First-principles data

An In atom (bonded to 5 O; 3.49 Å from the defect) at an O vacancy (charge +2; the missing O was bonded to 3 In; nearest metals In at 2.0 Å, In at 2.5 Å, In at 3.4 Å, In at 3.5 Å and In at 3.7 Å) in non-crystalline In-Zn oxide of metal composition In:Zn = 2:1 was studied in LAK on r2SCAN geometries (remark: such values missed their lab check, which had only other elements; a learned potential made the glass), where its ¹¹⁵In quadrupolar coupling constant C_Q equals -123 MHz.